Calculated properties

CdZn2STe2 (Cm), neutral vacancy on the tellurium sublattice (V_Te) (next to 1 Cd and 3 Zn), vs. pure elements, 36 atoms/cell
functional: PBEsol
formation energy: 2.8 eV

ZrTi3N4 (Pm-3m), neutral Zr vacancy, 32-atom cell, from the pure elements
functional: MACE-MPA-0 (machine-learned potential)
formation energy: 3.4 eV

SnGeS4 (P3m1), neutral Sn-on-Ge antisite, 24-atom cell, from the pure elements
functional: PBE+D3(BJ)
formation energy: -0.6 eV

ScIn2AlO6 (R3), neutral antisite scandium on the indium sublattice (Sc_In) (site 1 of 2), vs. pure elements, 40 atoms/cell
functional: PBEsol
formation energy: -4.8 eV

Zr2Ti3N5 (C2/m), neutral N vacancy (next to 2 Ti and 4 Zr), 30-atom cell, from the pure elements
functional: r²SCAN+rVV10
remark: doubtful: it includes the strain energy of another functional's geometry
formation energy: 3.6 eV

SiGe5N8 (Pm), neutral N vacancy (site 4 of 8), 28-atom cell, from the pure elements
functional: PET-OMat-S+D3(BJ) (machine-learned potential)
formation energy: 2.6 eV

ordered ZrGe0.5Si0.5O4 (I-4), neutral vacancy on the oxygen sublattice (V_O) (next to 1 Ge), vs. pure elements, 24 atoms/cell
functional: PBE
formation energy: 3.6 eV

triclinic Sb4As3Br3 (P-1), neutral Br antisite on the As site (3-fold site), 40-atom simulation cell, with respect to the elemental phases
functional: PBE+D3(BJ)
formation energy: -0.4 eV

MgCu2-type BaPd2, neutral vacancy on the barium sublattice (V_Ba), Ba-rich environment, 24 atoms per supercell
functional: LDA
remark: doubtful: it includes the strain energy of another functional's geometry
formation energy: 2.7 eV

InAl3O6 (R3), neutral Al vacancy (site 2 of 3), 40-atom cell, from the pure elements
functional: MACE-MPA-0 (machine-learned potential)
formation energy: 11.2 eV

ordered WS0.5Se1.5 (P3m1), neutral interstitial sulfur (S_i), vs. pure elements, 24 atoms/cell
functional: PET-MAD-S 1.6+D3(BJ) (machine-learned potential)
formation energy: 1.9 eV

FeCoB2 (Pmn21), neutral antisite cobalt on the boron sublattice (Co_B) (site 2 of 2), vs. pure elements, 32 atoms/cell
functional: PBE
formation energy: 3.3 eV

LuScSi2O7 (C2), neutral vacancy on the oxygen sublattice (V_O) (site 4 of 4), vs. pure elements, 33 atoms/cell
functional: PBEsol
formation energy: 5.9 eV

Sc3InN4 (R-3m), neutral Sc vacancy (site 1 of 2), 32-atom cell, from the pure elements
functional: r²SCAN
formation energy: 10.4 eV

O3-NaCoO2 (R-3m), neutral O vacancy, 28-atom cell, from the pure elements
functional: LDA
remark: doubtful: it includes the strain energy of another functional's geometry
formation energy: 4.2 eV

ordered Ge0.625Si0.375 (P1), neutral vacancy on the silicon sublattice (V_Si) (site 1 of 6), Si-rich environment, 32 atoms per supercell
functional: PBE
formation energy: 2.0 eV

Pt3In5Al (P3m1), neutral vacancy on the indium sublattice (V_In) (site 2 of 5), vs. pure elements, 36 atoms/cell
functional: PET-MAD-S 1.6 (machine-learned potential)
formation energy: 1.7 eV

HfIr3 (Pm-3m), neutral vacancy on the iridium sublattice (V_Ir), Hf-rich environment, 32 atoms per supercell
functional: MACE-MPA-0 (machine-learned potential)
formation energy: 1.7 eV

CaF2-type PtGa2, neutral interstitial platinum (Pt_i), Pt-rich environment, 24 atoms per supercell
functional: r²SCAN
remark: doubtful
formation energy: -0.3 eV

ordered GaSe0.625S0.375 (Cm), neutral vacancy on the selenium sublattice (V_Se) (site 1 of 5), vs. pure elements, 32 atoms/cell
functional: LDA
remark: doubtful: it includes the strain energy of another functional's geometry
formation energy: 3.0 eV

half-Heusler YPdSb (F-43m), neutral vacancy on the yttrium sublattice (V_Y), vs. pure elements, 24 atoms/cell
functional: MACE-MPA-0 (machine-learned potential)
formation energy: 4.0 eV

MoSSe (P3m1), neutral vacancy on the selenium sublattice (V_Se) (site 1 of 4), vs. pure elements, 36 atoms/cell
functional: LDA
remark: doubtful: it includes the strain energy of another functional's geometry
formation energy: 2.9 eV

ScAlN2 (P3m1), neutral Sc-on-Al antisite, 36-atom cell, from the pure elements
functional: PET-OMat-S (machine-learned potential)
formation energy: -1.0 eV

Hf3ZrN4 (P4/mmm), neutral Zr-on-Hf antisite (site 2 of 2), 32-atom cell, from the pure elements
functional: PBEsol
remark: doubtful: two programs disagree under PBEsol
formation energy: 0.0 eV

ordered Hf0.25Zr0.75O2 (Amm2), neutral vacancy on the oxygen sublattice (V_O) (site 3 of 6), vs. pure elements, 24 atoms/cell
functional: revTPSS
remark: doubtful: it includes the strain energy of another functional's geometry
formation energy: 6.2 eV

GeSiO4 (P21/c), neutral Si vacancy, 36-atom cell, from the pure elements
functional: PET-OMat-S (machine-learned potential)
formation energy: 13.8 eV

alpha-Al2O3 (R-3c), neutral vacancy on the oxygen sublattice (V_O), Al-rich environment, 40 atoms per supercell
functional: MACE-MPA-0+D3(BJ) (machine-learned potential)
formation energy: 2.8 eV

SrGa2 (P6/mmm), neutral O interstitial, 24-atom cell, Sr-rich
functional: PBEsol
formation energy: -3.3 eV

rutile-type RhO2, neutral vacancy on the rhodium sublattice (V_Rh), O-rich environment, 24 atoms per supercell
functional: SevenNet-l3i5 (machine-learned potential)
formation energy: 3.1 eV

MoN (P63/mmc), neutral vacancy on the nitrogen sublattice (V_N), N-rich environment, 32 atoms per supercell
functional: LDA
remark: doubtful: it includes the strain energy of another functional's geometry
formation energy: 2.2 eV

zircon-type LuAsO4, neutral vacancy on the arsenic sublattice (V_As), vs. pure elements, 48 atoms/cell
functional: PBEsol
formation energy: 8.7 eV

Al2Cu (C2/m), neutral antisite copper on the aluminum sublattice (Cu_Al) (next to 6 Al and 6 Cu), Al-rich environment, 36 atoms per supercell
functional: PBE
formation energy: 0.2 eV